Computed values

Within AM05, Nb2MnVPt4 [Cmmm] is found to have a net moment of 0.29 μB per atom.

Within SG4, SrThI6 [R-3] (remark: doubtful) is found to have a hole mass (harmonic mean over directions) of 2.100 m_e.

ScIr2RhB2 [Cmmm] was studied in r2SCAN, where its volume equals 12.8 Å³ per atom.

Within HSE06, TiNb2Mo3 [P4/mmm] is found to have a computed band gap of 0.00 eV.

BaCaTi2O6 [R3] was studied in AK13, where its hole mass (harmonic mean over directions) equals 2.733 m_e.

the La-Pt-Al compound LaPtAl3 [I4mm] was studied in PBEsol, where its density of states within about 0.2 eV of the Fermi level equals 0.519 states/eV per atom, its shear modulus (Hill average) equals 46.52 GPa, its Young's modulus (Hill average) equals 120.6 GPa, its elastic constant C11 equals 156.1 GPa, its elastic constant C12 equals 52.10 GPa and its elastic constant C13 equals 78.17 GPa.

Within PBEsol, CdFe2SiP [I4mm] is found to have a lowest optical phonon at the zone centre (negative if imaginary) of 114.9 cm⁻¹.

Within r2SCAN+D3(BJ)-ATM, KInC2O6 [R-3] ((0001) plane strained biaxially by +1.6%) is found to have a volume of 13.1 Å³ per atom.